Simulation summary

Crystal & Symmetry & Case & Theory & Result \\
\hline
Nb$_{2}$Ti$_{3}$ZrN$_{6}$ & P4/mmm, tetragonal & - & r²SCAN & average DOS within approximately ±0.4 eV of the Fermi level 0.430 states/eV per atom \\
Ge2Si7C3 & Cm & neutral Si vacancy (site 7 of 7), 36-atom cell, from the pure elements & GGA-PBE & formation energy 2.99 eV \\
pyrite-type OsS2 & Pa-3 & (001) surface, 8.5 Å film & PET-OMat-S (machine-learned potential) & surface energy 1.27 J/m^2 \\
diamond-cubic Ge & Fd-3m & (001) surface, 5.7 Å film, hydrogen-capped & MS2 & E$_{vac}$ − E$_{VBM}$ 5.33 eV \\